How well do first-principles methods describe Ce3Sn7 (Cmmm)?

Band gap: expt.: 0 eV (Ce3Sn7 type, a metal, no gap) | calculated: DFT (r2SCAN) 0.00 eV